DFT results

Crystal & Space group & System & Theory & Remark & Ionization energy [eV] & observed \\
\hline
Pt1 Se1 Te1(112̄0) surface & P3m1 & 3.9 Å film & optB88-vdW & - & 4.8 & - \\
Al1 As3 Ga1 In1(010) surface & Cm & 8.3 Å film & PBE & - & 5.1 & - \\
zinc-blende InAs & F-43m & (110) surface, 8.8 Å film & PBE & - & 4.9 & ionisation energy = 5.31 eV (single crystal, (110) face, 2.5e+15 carriers per cm³, 300 K, photoelectric emission) \\
Pt1 S1 Se3 Sn1 & Pm & 2D sheet, 4 layers & LDA & doubtful & 5.1 & - \\
O7 Sc2 Si1 Ti1(010) surface & Cm & 4.3 Å film & PBE & - & 5.3 & - \\
tetragonal BaO₂(001) surface & I4/mmm & 13.7 Å film & PBE & - & 4.4 & - \\
Mg1 O2 Zn1 & - & (110) surface slab, about 8 Å thick ({100} on the underlying cubic axes) & PBEsol & - & 4.6 & - \\
In2 P1 Sb1(112̄0) surface & P3m1 & 8.9 Å film & PBE & - & 5.0 & - \\